Calculated properties

Formula; Space group; Method; Result
BaSrYCu4O8; Amm2; r²SCAN; "quadrupole coupling size (Sr) 34.2 MHz; highest NQR line (Sr) 5.52 MHz; field gradient Vzz (Y) -2.45 ×10²¹ V/m²; field gradient's asymmetry (Y) 0.46"
kaliochalcite (Cu2H3KO10S2); -; r²SCAN+U; "quadrupole coupling size (Cu) 106 MHz; highest NQR line (Cu) 52.8 MHz; field gradient Vzz (S) -2.24 ×10²¹ V/m²; field gradient's asymmetry (S) 0.83; quadrupole coupling size (S) 3.76 MHz; highest NQR line (S) 2.08 MHz"
CuNiY2; P21/m, #11; r²SCAN; "quadrupole coupling size (Cu) 26.2 MHz; highest NQR line (Cu) 13.3 MHz"
Ge3O9RbTa; P-6c2, #188; r²SCAN; "quadrupole coupling size (Ge) 24.4 MHz; highest NQR line (Ge) 4.02 MHz; field gradient Vzz (Ta) -6.18 ×10²¹ V/m²; field gradient's asymmetry (Ta) 0.00; quadrupole coupling size (Ta) 473 MHz; highest NQR line (Ta) 101 MHz"